Simulation summary

When a (11$\bar{2}$0)-oriented surface of Zr$_4$CuC$_2$N [R$\bar{3}$m, No. 166] (6.6 Å thick layer) is calculated with DFT-PBEsol, the γ$_{surf}$ is 2.60 J/m^2.
We ran DFT-PBEsol on a neutral Li-on-Hg antisite in Li2HgBr4 [I-42m] (35-atom cell) and found that its total magnetic moment per cell is 0.930 μ_B and its largest atomic spin magnetic moment is 0.104 μ_B.